Calculated properties

monoclinic LaPuS4Y2 (space group P2/m) was studied in DFT-r2SCAN, where its volume equals 22.6 Å³/atom.

Within DFT-r2SCAN, tetragonal AuNSc2Ti (space group P4/mmm) is found to have a volume of 15.8 Å³/atom.

orthorhombic CuPb2Se5U (space group Cmc2_1) was studied in r²SCAN+rVV10, where its volume equals 26.2 Å³/atom.

monoclinic BiCdHK2 (space group P2_1/m) was studied in r²SCAN+rVV10, where its volume equals 29.3 Å³/atom.

ZrAuInGa (space group Pmmm) was studied in DFT-r2SCAN, where its volume equals 19.1 Å³/atom.

Within DFT-r2SCAN, tetragonal Ca2Ir4Si3Ta (space group P-4m2) is found to have a volume of 17.5 Å³/atom.

Within DFT-r2SCAN, trigonal Ni3PtS6Tl2 (space group P-3m1) is found to have a volume of 20.5 Å³/atom.

Within DFT-r2SCAN, La3Cu3Al8 (space group Immm) is found to have a volume of 19.9 Å³/atom.

Within DFT-r2SCAN, orthorhombic AuNiSn (space group Pnma) is found to have a volume of 17.6 Å³/atom.

Within DFT-r2SCAN, hexagonal AgCoZn6 (space group P-6m2) is found to have a volume of 13.8 Å³/atom.

Within DFT-r2SCAN, orthorhombic Al3Mg2Mn (space group Cmcm) is found to have a volume of 17.2 Å³/atom.

Within r²SCAN+rVV10, KZrCl14 (space group P1) is found to have a volume of 29.5 Å³/atom.

Within DFT-r2SCAN, monoclinic CS2SeY4 (space group P2/m) is found to have a volume of 20.9 Å³/atom.

Within DFT-r2SCAN, tetragonal Cs3F6Li2 (space group I4/mmm) is found to have a volume of 18.7 Å³/atom.

tetragonal Bi4Y2Zn (space group P-4m2) was studied in r²SCAN+rVV10, where its volume equals 28.0 Å³/atom.

Within DFT-r2SCAN, tetragonal BaEu2O7Ti2 (space group I4/mmm) is found to have a volume of 13.1 Å³/atom.